LDA run on VCoGe (P6_3/mmc) (remark: doubtful: the average over energy may be far from the value at the Fermi level itself, and can even change the other way) finished: density of states within about 0.2 eV of the Fermi energy = 0.992 states/eV per atom
PBEsol+D3(BJ) run on Ga2Al3PBi4 (R3m), cell parameters taken from Ga2Al3PSb4 finished: density of states within about 0.2 eV of the Fermi energy = 0.090 states/eV per atom